Computed values

formula & space group & system & functional & result \\
\hline
ordered Cs2AgP0.5As0.5 & #38 & under biaxial strain of +1.6% in the (100) plane, other dimensions fixed & HSE06 & calculated direct gap Eg,dir 1.654 eV; strain energy Es 2.250 meV per atom; half-trace of the in-plane stress tensor (compression negative) 0.606 GPa \\
C12H14Cl2N2O8 & #2 & - & DD-r2SCANH & calculated direct gap Eg,dir 6.816 eV \\
CH8N4O4S & #2 & at 0.5 gigapascals & DD-r2SCANH & calculated direct gap Eg,dir 9.546 eV \\
K2SrTa2O7 & I4/mmm & - & HSE06 & calculated direct gap Eg,dir 4.131 eV; reciprocal of the direction-averaged inverse hole effective mass 1.901 m_0 \\